Calculated properties

Q: What does r²SCAN+D3(BJ)-ATM give for CaMgPtGaO6 (R3)?
A: The ΔEf is -1.92 eV/atom.

Q: What does TPSS give for MgAl2GeN4 (I-42m) (remark: doubtful: it includes the strain energy of another functional's geometry)?
A: The ΔEf is -1.03 eV/atom.

Q: What does r²SCAN+D3(BJ) give for ordered LaSe0.75S0.25At (Cm)?
A: The ΔEf is -2.15 eV/atom.

Q: What does WC give for ordered In0.6Al0.4N (Imm2) (remark: doubtful: it includes the strain energy of another functional's geometry)?
A: The ΔEf is -0.71 eV/atom.

Task: estimate the HSE06 result for ordered Ca2PI0.5Br0.5 (P2/m).
Answer: ΔEf -1.64 eV/atom

Task: estimate the MS-B86bl result for NbMn4In (F-43m) (remark: doubtful).
Answer: ΔEf 0.06 eV/atom

Task: estimate the vdW-DF2 result for BiTlSe3 (R3m).
Answer: ΔEf -0.27 eV/atom

Task: estimate the r²SCAN result for Ca2In4S5O3 (Cm).
Answer: ΔEf -1.54 eV/atom

Task: estimate the r²SCAN-L result for TiHfCu2Ge4 (P4mm) (remark: doubtful: it includes the strain energy of another functional's geometry).
Answer: ΔEf -0.32 eV/atom

Task: estimate the LDA result for MoBiAs (Cmc2_1).
Answer: ΔEf 0.16 eV/atom

Q: What does HSE06 give for MoCu4 (I4/mmm) (remark: doubtful: it includes the strain energy of another functional's geometry)?
A: The ΔEf is 0.15 eV/atom.

Q: What does PBEsol give for ordered Mg0.4Zn0.6Se0.6Te0.2S0.2 (Cm)?
A: The ΔEf is -0.82 eV/atom.

Q: What does PBEsol give for CaAg3Si (I4mm)?
A: The ΔEf is -0.20 eV/atom.

Q: What does r²SCAN give for Ga3BN2P2 (Pm)?
A: The ΔEf is -0.37 eV/atom.

Q: What does PET-OMat-S (machine-learned potential) give for Ga4Al2N4SbP (Cm)?
A: The ΔEf is -0.33 eV/atom.

Q: What does PBEsol give for Mg3Cd3HfO8 (C2/m)?
A: The ΔEf is -2.10 eV/atom.

Q: What does r²SCAN give for ordered TaSnS3.5Se0.5 (P3m1) (remark: doubtful: it includes the strain energy of another functional's geometry)?
A: The ΔEf is -0.78 eV/atom.

Q: What does HSE06 give for Heusler Co2FeIn (Fm-3m)?
A: The ΔEf is -0.11 eV/atom.

Q: What does HSE06 give for BeHgZn3S3Te2 (Cm)?
A: The ΔEf is -0.64 eV/atom.

Task: estimate the PET-OMat-S (machine-learned potential) result for NiAg2Si (I-4m2).
Answer: ΔEf 0.16 eV/atom

Q: What does HSE06 give for GaGeSi6 (R3) (remark: doubtful: it includes the strain energy of another functional's geometry)?
A: The ΔEf is 0.21 eV/atom.

Q: What does LDA give for CdHfN2 (P3m1)?
A: The ΔEf is -1.09 eV/atom.

Task: estimate the PET-OMat-S (machine-learned potential) result for PbSi4C (Imm2).
Answer: ΔEf 0.48 eV/atom

Q: What does PET-OMat-S (machine-learned potential) give for Zr2Pt (Immm)?
A: The ΔEf is -0.71 eV/atom.